With r2SCAN, we obtain for intermetallic LaNi2Ga2 [#139] an unscreened plasma frequency of 5.20 eV, a root mean square (RMS) electron velocity on the Fermi surface of 4.85 ×10⁵ m/s, a ρ_0 × λ of 9.28 ×10⁻¹⁶ Ω m², a minimum unscreened plasma frequency of 3.54 eV, a maximum plasma frequency of 5.86 eV and a ρλ product along the best axis of 7.32 ×10⁻¹⁶ Ω m².
With r2SCAN, we obtain for intermetallic Mg2VNi9 [#123] an unscreened plasma frequency of 2.92 eV, a root mean square (RMS) electron velocity on the Fermi surface of 2.71 ×10⁵ m/s, a ρ_0 × λ of 18.7 ×10⁻¹⁶ Ω m², a minimum unscreened plasma frequency of 2.30 eV, a maximum plasma frequency of 3.19 eV and a ρλ product along the best axis of 15.8 ×10⁻¹⁶ Ω m².
With r2SCAN, we obtain for Nb2Rh3Ir3 [Pmmm] an unscreened plasma frequency of 5.47 eV, a root mean square (RMS) electron velocity on the Fermi surface of 6.66 ×10⁵ m/s, a ρ_0 × λ of 11.6 ×10⁻¹⁶ Ω m², a minimum unscreened plasma frequency of 5.13 eV, a maximum plasma frequency of 5.68 eV and a ρλ product along the best axis of 10.7 ×10⁻¹⁶ Ω m².
Calculations on FeCo7 [P4/mmm] with r2SCAN yield an unscreened plasma frequency of 6.98 eV, a root mean square (RMS) electron velocity on the Fermi surface of 6.18 ×10⁵ m/s, a ρ_0 × λ of 7.86 ×10⁻¹⁶ Ω m², a minimum unscreened plasma frequency of 6.82 eV, a maximum plasma frequency of 7.29 eV and a ρλ product along the best axis of 6.15 ×10⁻¹⁶ Ω m².
Calculations on RbMnOSe [#59] with r2SCAN yield an unscreened plasma frequency of 3.77 eV, a root mean square (RMS) electron velocity on the Fermi surface of 9.89 ×10⁵ m/s, a ρ_0 × λ of 37.3 ×10⁻¹⁶ Ω m², a minimum unscreened plasma frequency of 0.13 eV, a maximum plasma frequency of 6.21 eV and a ρλ product along the best axis of 15.3 ×10⁻¹⁶ Ω m².
With r2SCAN, we obtain for intermetallic Ca5Sn3 [#140] an unscreened plasma frequency of 0.93 eV, a root mean square (RMS) electron velocity on the Fermi surface of 2.15 ×10⁵ m/s, a ρ_0 × λ of 145 ×10⁻¹⁶ Ω m², a minimum unscreened plasma frequency of 0.92 eV, a maximum plasma frequency of 0.95 eV and a ρλ product along the best axis of 121 ×10⁻¹⁶ Ω m².
Calculations on intermetallic Cu5Zn4 [#139] with r2SCAN yield an unscreened plasma frequency of 9.13 eV, a root mean square (RMS) electron velocity on the Fermi surface of 12.3 ×10⁵ m/s, a ρ_0 × λ of 7.43 ×10⁻¹⁶ Ω m², a minimum unscreened plasma frequency of 9.11 eV, a maximum plasma frequency of 9.19 eV and a ρλ product along the best axis of 7.42 ×10⁻¹⁶ Ω m².
With r2SCAN, we obtain for YScTeS [#160] an unscreened plasma frequency of 1.15 eV, a root mean square (RMS) electron velocity on the Fermi surface of 3.07 ×10⁵ m/s, a ρ_0 × λ of 122 ×10⁻¹⁶ Ω m², a minimum unscreened plasma frequency of 0.85 eV, a maximum plasma frequency of 1.27 eV and a ρλ product along the best axis of 103 ×10⁻¹⁶ Ω m².
Calculations on Zn3Al [P4/mmm] with r2SCAN yield an unscreened plasma frequency of 11.38 eV, a root mean square (RMS) electron velocity on the Fermi surface of 15.9 ×10⁵ m/s, a ρ_0 × λ of 6.17 ×10⁻¹⁶ Ω m², a minimum unscreened plasma frequency of 11.08 eV, a maximum plasma frequency of 11.52 eV and a ρλ product along the best axis of 6.07 ×10⁻¹⁶ Ω m².
With r2SCAN, we obtain for Ca2CuAlO5 [Ima2] an unscreened plasma frequency of 0.49 eV, a root mean square (RMS) electron velocity on the Fermi surface of 1.88 ×10⁵ m/s, a ρ_0 × λ of 455 ×10⁻¹⁶ Ω m², a minimum unscreened plasma frequency of 0.25 eV, a maximum plasma frequency of 0.65 eV and a ρλ product along the best axis of 318 ×10⁻¹⁶ Ω m².
Calculations on intermetallic Cu5Zn7 [#12] with r2SCAN yield an unscreened plasma frequency of 7.89 eV, a root mean square (RMS) electron velocity on the Fermi surface of 11.0 ×10⁵ m/s, a ρ_0 × λ of 9.14 ×10⁻¹⁶ Ω m², a minimum unscreened plasma frequency of 7.70 eV, a maximum plasma frequency of 8.17 eV and a ρλ product along the best axis of 8.81 ×10⁻¹⁶ Ω m².
With r2SCAN, we obtain for Ca4Ag5Ge3 [Cm] an unscreened plasma frequency of 2.48 eV, a root mean square (RMS) electron velocity on the Fermi surface of 3.96 ×10⁵ m/s, a ρ_0 × λ of 39.9 ×10⁻¹⁶ Ω m², a minimum unscreened plasma frequency of 1.51 eV, a maximum plasma frequency of 3.34 eV and a ρλ product along the best axis of 22.9 ×10⁻¹⁶ Ω m².
With r2SCAN, we obtain for vanadium iridium germanide (V12IrGe3) [#47] an unscreened plasma frequency of 2.32 eV, a root mean square (RMS) electron velocity on the Fermi surface of 1.57 ×10⁵ m/s, a ρ_0 × λ of 16.1 ×10⁻¹⁶ Ω m², a minimum unscreened plasma frequency of 2.20 eV, a maximum plasma frequency of 2.41 eV and a ρλ product along the best axis of 14.5 ×10⁻¹⁶ Ω m².
With r2SCAN, we obtain for Ba2MgAl7 [P-4m2] an unscreened plasma frequency of 3.30 eV, a root mean square (RMS) electron velocity on the Fermi surface of 6.71 ×10⁵ m/s, a ρ_0 × λ of 32.1 ×10⁻¹⁶ Ω m², a minimum unscreened plasma frequency of 1.45 eV, a maximum plasma frequency of 3.91 eV and a ρλ product along the best axis of 23.3 ×10⁻¹⁶ Ω m².
Calculations on Sc2Au2Zn [P4/mbm] with r2SCAN yield an unscreened plasma frequency of 4.58 eV, a root mean square (RMS) electron velocity on the Fermi surface of 4.51 ×10⁵ m/s, a ρ_0 × λ of 11.5 ×10⁻¹⁶ Ω m², a minimum unscreened plasma frequency of 3.96 eV, a maximum plasma frequency of 5.61 eV and a ρλ product along the best axis of 7.03 ×10⁻¹⁶ Ω m².
With r2SCAN, we obtain for intermetallic Nb5Ir [#65] an unscreened plasma frequency of 5.56 eV, a root mean square (RMS) electron velocity on the Fermi surface of 6.21 ×10⁵ m/s, a ρ_0 × λ of 10.9 ×10⁻¹⁶ Ω m², a minimum unscreened plasma frequency of 4.53 eV, a maximum plasma frequency of 6.30 eV and a ρλ product along the best axis of 8.47 ×10⁻¹⁶ Ω m².